| compound | symmetry | case | method | remark | result |
|---|---|---|---|---|---|
| Zn7S3Se4 | R3m | Bi substituting for Se (site 2 of 4), 1 in 12 | HSE06 | - | computed gap between filled and empty levels 0.000 eV |
| FeF$_2$ (iron(II) fluoride) | No. 12 | (110) facet, 6.5 Å slab | r2SCAN | not the ground state | ionization potential 4.2 eV |